First-principles data

interstitial N in the Ru(0001) subsurface, the most weakly bound atom of an adsorbed layer of 5.2 N atoms/nm² (3 per cell), with the others left on the surface, most stable site up to 2.15 Å deep | RPBE on rescaled rev-vdW-DF2 geometries (remark: the same calculation in rev-vdW-DF2 missed its lab check on pure metals) | energy relative to the N adatom 1.90 eV